the aqueous cleavage of the Ga-As bond of Ga(OH)2(H2O)-AsH2 (a cluster model of GaAs) by OH⁻, 2 further explicit waters, etchant at 1 mol/L, hydrolysis | ωB97M-V/SMD//B3LYP-D4 (remark: this method missed its lab check; includes the metal's uptake of water; the metal may hold too few waters) | relative electronic energy of the pre-reactive complex (separated reactants set to zero): -127.1 kJ/mol | electronic energy of the first transition state relative to the separated reactants (Ga-O forms and Ga-As breaks): -37.9 kJ/mol | electronic energy of the intermediate relative to the separated reactants (with the bond broken and no new group other than water on the metal): -47.9 kJ/mol | electronic energy ΔE of the second TS (transfer of H) measured from the separated reactants: -34.7 kJ/mol | E$_{elec}$(PC) rel. to isolated reactants: -112.1 kJ/mol
gold in Fm$\bar{3}$m, cubic, point defect H$_{i}$ | PBEsol + defect scattering theory | dilute-limit defect resistivity per at.%: 1.01 μΩ cm per at.%
W(110) (bare) against a-Si$_{3}$N$_{4}$ terminated by NH$_{2}$ at 4.3 per nm² and NH at 4.3 per nm², initial uptake of Hf(NO3)4 after the inhibitor bis(dimethylamino)dimethylsilane (100 Pa; a full layer wherever it stays), under 10 Pa of precursor | transition-state theory on rev-vdW-DF2//r2SCAN+rVV10 (no better than guessing on published processes) (remark: this method missed its lab check on sticking probabilities; first steps on ideal surfaces, not a film's selectivity; one patch of a glass that a learned potential made; the slab has a lower form; this approach missed its lab check on selectivity; uptake on Si3N4 may be too high; uptake on W(110) may be too high) | log10 of the ratio of the uptake rate on W(110) to that on Si$_{3}$N$_{4}$ at 250 °C: 2.7 | log10 of the ratio of the uptake rate on W(110) to that on Si$_{3}$N$_{4}$ at 350 °C: 3.4
neutral C atom interacting with a neutral Mo atom in vacuum, lowest-energy electronic solution found | scalar-relativistic r2SCAN | relative energy E$_{rel}$ of the second-lowest vs. the lowest electronic configuration found at 0.7 Å: 0.15 eV | relative energy E$_{rel}$ of the second-lowest vs. the lowest electronic configuration found at 0.8 Å: 0.05 eV | relative energy E$_{rel}$ of the second-lowest vs. the lowest electronic configuration found at 0.9 Å: 0.33 eV | relative energy E$_{rel}$ of the second-lowest vs. the lowest electronic configuration found at 1 Å: 0.83 eV | relative energy E$_{rel}$ of the second-lowest vs. the lowest electronic configuration found at 1.1 Å: 0.81 eV | relative energy E$_{rel}$ of the second-lowest vs. the lowest electronic configuration found at 1.2 Å: 0.72 eV
the gas-phase reaction NbCl4 → NbCl3 + Cl | a collision-limit estimate on r2SCAN-D4//PBE0-D3(BJ) (remark: not checked against measurements) | upper bound on log10(k∞/s⁻¹) at 200 °C: -28.5 | upper bound on log10(k∞/s⁻¹) at 300 °C: -20.5 | upper bound on log10(k∞/s⁻¹) at 400 °C: -14.9
alpha-quartz SiO2 in P3221, B on Si's site next to interstitial H, net spin 1 μB at charge -1 and 0 μB at charge -2 | DFT-HSE06 (remark: one charge is never the lowest (negative U); it has rearranged away from the named sites; the pair isn't bound at some charges; one vibration describes it poorly; such values missed their lab check) | Huang–Rhys factor on the q = -1 potential energy surface, starting from the q = -2 structure: 70 | effective mode energy in charge state -1, one-dimensional -1/-2 configuration coordinate: 34 meV | Huang–Rhys factor on the q = -2 potential energy surface, starting from the q = -1 structure: 41 | effective mode energy in charge state -2, one-dimensional -1/-2 configuration coordinate: 65 meV | free-to-bound emission linewidth at 0 K (hole capture in charge state -2): 0.73 eV
Σ61 (11 1 0)[001] symmetric tilt grain boundary in bcc Ta | RPBE (remark: the same calculation in r2SCAN missed its lab check) | grain boundary energy per unit area: 0.867 J/m²
the gas-phase ion-pair formation e⁻ + SiMeF → SiF⁺ + CH3⁻ + e⁻ | PBE0-D3(BJ)//ωB97X-D3(BJ) (remark: not checked against measurements) | reaction threshold energy from thermochemistry at 0 K: 10.72 eV